Calculated properties

- Sc2FeCo3 (R-3m), Hf substituting for Sc, 1 in 8: WC density of states within about 0.4 eV of the Fermi level 1.038 states/eV per atom, spin polarisation near the Fermi level -35.04 %, net spin moment of the cell 17.59 μB, largest spin moment on one atom 2.229 μB
- La3Y12Sc (P4/mmm), Vac_{La}[0] (site 2 of 2), cell size N_atoms = 32: HSE06 density of states within about 0.4 eV of the Fermi level 1.371 states/eV per atom
- TaWSe3Te (P3m1): optB86b-vdW density of states within about 0.4 eV of the Fermi level 0.426 states/eV per atom
- Ba2WInO6 (Fm-3m), H_{i}[0], cell size N_atoms = 30: r²SCAN density of states within about 0.4 eV of the Fermi level 0.506 states/eV per atom
- Nb6FeSn2 (P31m): r2SCAN+SOC density of states within about 0.4 eV of the Fermi level 0.710 states/eV per atom
- MgYCu4 (F-43m), Vac_{Y}[0], cell size N_atoms = 24: rMS-RPBEl density of states within about 0.4 eV of the Fermi level 0.500 states/eV per atom
- Sn2SSeTe2 (C2/m), Se_{Sn}[0] (next to 2 S, 2 Se and 2 Te), cell size N_atoms = 36: PBEsol density of states within about 0.4 eV of the Fermi level 0.313 states/eV per atom
- TiRhPtCu (P-1): HISS+SOC density of states within about 0.4 eV of the Fermi level 0.176 states/eV per atom
- Zr4C2SbAs (P-6m2), Zr_{As}[0], cell size N_atoms = 32: r²SCAN density of states within about 0.4 eV of the Fermi level 0.434 states/eV per atom
- PuNTe (P4/nmm), Sb substituting for Te, 12.5% Sb: rVV10 density of states within about 0.4 eV of the Fermi level 1.409 states/eV per atom, spin polarisation near the Fermi level 68.47 %, net spin moment of the cell 30 μB, largest spin moment on one atom 3.684 μB
- ZrTa2NbN4 (P4mm), Sn_{Zr}, substituted fraction x = 1/4: MS-PBEl density of states within about 0.4 eV of the Fermi level 0.377 states/eV per atom
- NbW3CN3 (Cm), Mo substituting for W (next to 1 C and 5 N), 1 in 9: PBEsol density of states within about 0.4 eV of the Fermi level 0.356 states/eV per atom
- Heusler ScNi2In, Lu_{Sc}, substituted fraction x = 1/8: HSE06 density of states within about 0.4 eV of the Fermi level 0.468 states/eV per atom
- MoNbAs3 (C2/m), Ge_{As} (next to 3 Mo and 1 Nb), substituted fraction x = 1/18: BEEF-vdW density of states within about 0.4 eV of the Fermi level 0.504 states/eV per atom
- Zr4P3S (R-3m), Vac_{P}[0] (site 2 of 2), cell size N_atoms = 32: HSEsol density of states within about 0.4 eV of the Fermi level 0.423 states/eV per atom
- Ti3Ta2Ge3 (P6_3/mcm), Vac_{Ta}[0], cell size N_atoms = 32: HSE06 density of states within about 0.4 eV of the Fermi level 0.485 states/eV per atom